Mg2SnSiAs4 (#82) (under biaxial strain of +2% in the (100) plane, other dimensions fixed) was studied in mTASK, where its median energy of the optical transitions equals 5.277 eV. TaCr2AlC2 (P63/mmc) was studied in DFT-HSE06, where its elastic constant C13 equals 58.11 GPa, its elastic constant C33 equals 296.5 GPa, its elastic constant C44 equals 113.7 GPa, its largest spin moment on one atom equals 2.345 μB, its Poisson's ratio (Hill average) equals 0.193 and its longitudinal speed of sound in a polycrystal equals 6.521 km/s.